Calculated properties

r²SCAN gives N on O's site in amorphous InGaZnO4 of low density (4.75 g/cm³) (charge -1, as a nitride ion, with N bonded to Ga at 1.82 Å, In at 2.05 Å, In at 2.11 Å) (remark: a learned potential made the glass) a wavenumber of the highest harmonic normal mode of the defect in a frozen host of 792 1/cm and an atoms-in-molecules (AIM) charge on that nitrogen atom of -1.53 e.
r²SCAN predicts that F on O's site in amorphous In-Ga-Zn oxide (In:Ga:Zn = 10:1:1) (charge +1, as a fluoride ion, with F bonded to Zn at 2.18 Å, In at 2.20 Å, In at 2.33 Å) (remark: a learned potential made the glass) has a wavenumber of the highest harmonic normal mode of the defect in a frozen host of 323 1/cm and an atoms-in-molecules (AIM) charge on that fluorine atom of -0.80 e.
r²SCAN gives N on O's site in amorphous In-Ga-Zn oxide (In:Ga:Zn = 2:2:1) (charge -1, as a nitride ion, with N bonded to Ga at 1.94 Å, In at 2.12 Å, In at 2.13 Å, In at 2.30 Å) (remark: a learned potential made the glass) a wavenumber of the highest harmonic normal mode of the defect in a frozen host of 624 1/cm and an atoms-in-molecules (AIM) charge on that nitrogen atom of -1.53 e.
r²SCAN predicts that interstitial O in amorphous In-Ga-Zn oxide (In:Ga:Zn = 4:1:1) (charge -2, as an oxide ion, with O bonded to In at 2.05 Å, In at 2.08 Å, In at 2.18 Å) (remark: a learned potential made the glass) has a wavenumber of the highest harmonic normal mode of the defect in a frozen host of 650 1/cm and an atoms-in-molecules (AIM) charge on that oxygen atom of -1.31 e.
r²SCAN gives interstitial fluorine in amorphous indium gallium zinc oxide (In:Ga:Zn = 3:2:1) (total charge -1, fluoride configuration, F bonded 2.17 Å from one In and 2.17 Å from another) (remark: a learned potential made the glass) a wavenumber of the highest harmonic normal mode of the defect in a frozen host of 415 1/cm and an atoms-in-molecules (AIM) charge on that fluorine atom of -0.81 e.
r²SCAN predicts that N on O's site in amorphous In-Ga-Zn oxide (In:Ga:Zn = 1:2:1) (charge -1, as a nitride ion, with N bonded to Ga at 1.85 Å, Zn at 1.94 Å, In at 2.11 Å, Ga at 2.14 Å) (remark: a learned potential made the glass) has a wavenumber of the highest harmonic normal mode of the defect in a frozen host of 748 1/cm and an atoms-in-molecules (AIM) charge on that nitrogen atom of -1.58 e.
r²SCAN predicts that the F dopant at the O site of amorphous In-Zn-O with cation ratio In:Zn = 1:5 (charge +1, as a fluoride ion, with F bonded to Zn at 1.98 Å, Zn at 2.05 Å, Zn at 2.13 Å, In at 2.46 Å) (remark: a learned potential made the glass) has a wavenumber of the highest harmonic normal mode of the defect in a frozen host of 426 1/cm and an atoms-in-molecules (AIM) charge on that fluorine atom of -0.80 e.
r²SCAN predicts that N on O's site in amorphous In-Ga-Zn oxide (In:Ga:Zn = 3:1:1) (charge -1, as a nitride ion, with N bonded to Zn at 1.93 Å, In at 2.05 Å, In at 2.07 Å, In at 2.15 Å) (remark: a learned potential made the glass) has a wavenumber of the highest harmonic normal mode of the defect in a frozen host of 685 1/cm and an atoms-in-molecules (AIM) charge on that nitrogen atom of -1.51 e.
r²SCAN predicts that a single H2O inserted into amorphous In-Ga-Zn oxide (1:1:4 cation ratio) as an intact molecule or an OH pair (charge 0, as two hydroxyls, with O bonded to In at 2.12 Å, In at 2.23 Å, and O bonded to Zn at 1.97 Å, In at 2.20 Å, Zn at 2.43 Å) (remark: a learned potential made the glass) has a wavenumber of the highest harmonic normal mode of the defect in a frozen host of 3762 1/cm and a ⟨q_Bader⟩ of those O atoms of -1.27 e.
r²SCAN gives interstitial O in amorphous In-Ga-Zn oxide (In:Ga:Zn = 2:3:1) (charge -2, as an oxide ion, with O bonded to In at 2.08 Å, In at 2.12 Å, In at 2.20 Å) (remark: a learned potential made the glass) a wavenumber of the highest harmonic normal mode of the defect in a frozen host of 586 1/cm and an atoms-in-molecules (AIM) charge on that oxygen atom of -1.26 e.
r²SCAN predicts that N on O's site in amorphous Ga-Zn oxide (Ga:Zn = 1:1) (charge -1, as a nitride ion, with N bonded to Ga at 1.83 Å, Zn at 1.88 Å, Zn at 1.97 Å, Ga at 1.99 Å) (remark: a learned potential made the glass) has a wavenumber of the highest harmonic normal mode of the defect in a frozen host of 759 1/cm and an atoms-in-molecules (AIM) charge on that nitrogen atom of -1.63 e.
r²SCAN gives the F dopant at the O site of amorphous In-Zn-O with cation ratio In:Zn = 1:1 (charge -1, as a fluoride ion, with two electrons trapped near it, with F bonded to Zn at 2.05 Å, Zn at 2.08 Å, In at 2.11 Å) (remark: a learned potential made the glass; in a larger cell the conduction band may take its electrons) a wavenumber of the highest harmonic normal mode of the defect in a frozen host of 391 1/cm and an atoms-in-molecules (AIM) charge on that fluorine atom of -0.79 e.
r²SCAN gives interstitial chlorine in amorphous indium gallium zinc oxide (In:Ga:Zn = 1:3:6) (charge -1, as a chloride ion, with Cl bonded to Zn at 2.36 Å, Zn at 2.51 Å) (remark: a learned potential made the glass) a wavenumber of the highest harmonic normal mode of the defect in a frozen host of 225 1/cm and an atoms-in-molecules (AIM) charge on that chlorine atom of -0.69 e.
r²SCAN gives F_O in amorphous In-Ga-Zn-O (In:Ga:Zn = 5:1:6) (charge -1, as a fluoride ion, with two electrons trapped near it, with F bonded to In at 2.29 Å, In at 2.37 Å, In at 2.40 Å) (remark: a learned potential made the glass; the ion has left its site, so it's more like an interstitial near a neutral vacancy; in a larger cell the conduction band may take its electrons) a wavenumber of the highest harmonic normal mode of the defect in a frozen host of 269 1/cm and an atoms-in-molecules (AIM) charge on that fluorine atom of -0.83 e.
r²SCAN predicts that the F dopant at the O site of amorphous In-Ga-O with cation ratio In:Ga = 1:2 (charge +1, as a fluoride ion, with F bonded to Ga at 1.90 Å, Ga at 2.11 Å, In at 2.38 Å) (remark: a learned potential made the glass) has a wavenumber of the highest harmonic normal mode of the defect in a frozen host of 423 1/cm and an atoms-in-molecules (AIM) charge on that fluorine atom of -0.79 e.
r²SCAN predicts that F_O in amorphous In-Ga-Zn-O (In:Ga:Zn = 2:1:1) (charge -1, as a fluoride ion, with two electrons trapped near it, with F bonded to In at 2.11 Å, In at 2.31 Å, In at 2.50 Å) (remark: a learned potential made the glass; in a larger cell the conduction band may take its electrons; the ion has left its site, so it's more like an interstitial near a neutral vacancy) has a wavenumber of the highest harmonic normal mode of the defect in a frozen host of 379 1/cm and an atoms-in-molecules (AIM) charge on that fluorine atom of -0.80 e.